Calculated properties

Formula & Symmetry & System & Functional & Remark & E_form [eV/atom] \\
\hline
BaZnGa2Ge & C2 & - & optB88-vdW & doubtful: it includes the strain energy of another functional's geometry & -0.44 \\
Zn3Sr3SeTeS4 & C2, no. 5 & - & BEEF-vdW & - & -1.30 \\
AlPt4Fe3 & Pmmm, no. 47 & - & r2SCAN & - & -0.51 \\
ordered NbW0.5Mo0.5 & P4/mmm, no. 123 & - & RPA@r²SCAN & - & -0.07 \\
SrSe2 & C2/c, no. 15 & - & optB88-vdW & - & -1.54 \\
Cu2SiSe3 & Cm, no. 8 & 50% unlike-species pairs, Cm ordering & rSCAN & doubtful: it includes the strain energy of another functional's geometry & -0.25 \\
ScIrCo2 & P4/mmm & - & PBEsol & - & -0.25 \\
HfSeS4 & P2/m, no. 10 & - & r2SCAN & doubtful: it includes the strain energy of another functional's geometry & -0.71 \\
LaCoGaSi & Cmcm & - & PBEsol & - & -0.68 \\
NiHf3O & Cmcm, no. 63 & - & PBEsol & - & -1.34 \\
Ge4SiC3 & P-6m2, no. 187 & - & rev-vdW-DF2 & - & 1.24 \\
CuCo & Pm-3m, no. 221 & - & RPA@PBEsol & doubtful: it includes the strain energy of another functional's geometry & 0.25 \\
Au3Mn2 & I4/mmm, no. 139 & - & PBEsol & - & -0.01 \\
Zr2MnIr2ZnAl2 & Fmm2 & - & r2SCAN & - & -0.61 \\
Ba2SrRuO6 & R-3 & - & PBEsol & - & -2.24 \\
ZnW2C & R-3m, no. 166 & - & PBEsol & - & 0.15 \\